rev-vdW-DF2 run on *AlHF → *AlH + *F over Mo(110) finished: Al-F bond length in the transition state (breaking bond) = 2.33 Å, ν‡ (magnitude of the imaginary frequency, fixed slab) = 161 cm⁻¹, q_Bader(ads) at the TS = -0.26 e, change in forward activation energy on including zero-point energy = -0.03 eV
rev-vdW-DF2 run on the reaction Al(CH3)F* → Al(CH3)* + F* on Rh(211) finished: Al-F bond length in the transition state (breaking bond) = 2.56 Å, ν‡ (magnitude of the imaginary frequency, fixed slab) = 162 cm⁻¹, q_Bader(ads) at the TS = 0.66 e, change in forward activation energy on including zero-point energy = -0.02 eV